RPBE gives the (001) surface of LuHf2IrGeAs (space group Pmmn) (slab: large) an OH adsorption energy using the revised PBE functional of Hammer, Hansen and Nørskov of -0.51 eV.
r2SCAN+rVV10 predicts that La3SiBr2 (space group I4/mmm) has a D_calc of 5.77 g/cc, a formation energy ΔEcp relative to the most competing phases of 86 meV/atom, a cohesive energy per atom of 4.77 eV/atom and a DOS at the Fermi level of 0.48 per eV per atom.